- bare (001) surface of monoclinic HfO2, etch step *HfF2 + HF(g) → *HfF2-F + H (on 1 O), where F is shared with Hf (HF splitting its H-F bond; once the site has reacted with 2 HF), cell area 1.06 nm²: r2SCAN+rVV10 (remark: not checked against measurements; other bonds change too; the surface is metastable, as it has a lower form) E_product − E_reactants for the same dissociation (reactants separated, product the lowest in energy found and possibly bonded otherwise than written) -1.70 eV
- clean (10-10)-oriented β-Si3N4 surface, etch step HBr(g) → Br (on 1 Si) + H (on 1 N) (HBr splitting its H-Br bond, starting over Si and N), in-plane cell area of 1.32 nm²: HSE06-D3(BJ)//r2SCAN+rVV10 (remark: not checked against measurements; other bonds change too) ΔE_min of the same dissociation, separated reactants → lowest product found, any bonding -4.30 eV
- wurtzite-phase ZnO(0001) after fluorination, with 5.6 bridging F per nm², etch step *ZnF + HF(g) → *ZnF-F + H (on 1 O), where F is shared with Zn and Zn (HF splitting its H-F bond), Zn site with starting neighbours O 1.93 Å, O 1.93 Å, O 1.94 Å, F 2.07 Å, cell area 1.08 nm²: RPBE//r2SCAN+rVV10 (remark: not checked against measurements; other bonds change too; the polar slab has an unscreened field) ΔE_min of the same dissociation, separated reactants → lowest product found, any bonding -0.34 eV